DFT results

Task: estimate the HSE06 result for Al on Zr's site next to W on Hf's site in HfZrO4 (Pc) (an ordered alloy, in its lowest form at each charge) (remark: it may have changed its form; not checked against measurements).
Answer: change in formation energy at a hydrostatic volume change of +1.5% (charge +1, Fermi level at the valence band top) 100 meV and change in formation energy at +2% biaxial strain in the (001) plane (charge +1, Fermi level at the valence band top) -77 meV

Task: estimate the HSE06 result for the point defect Os_{Zn} in ZnO (in its lowest form at each charge) (remark: the spin is unsure; a charge isn't stable at this strain; not checked against measurements).
Answer: change in formation energy at a hydrostatic volume change of +1.5% (charge +1, Fermi level at the valence band top) -124 meV